Simulation summary

When gaseous InH3(NMe3) (name: trihydrido(trimethylamine)indium) is calculated with ωB97M-V without VV10//ωB97X-D3(BJ) (remark: not checked against measurements), the isotropic static electronic polarizability is 13.4 Å³.

We ran ωB97M-V without VV10//ωB97X-D3(BJ) on gaseous PFBr (name: bromofluorophosphorus) (remark: not checked against measurements) and found that its isotropic static electronic polarizability is 7.24 Å³.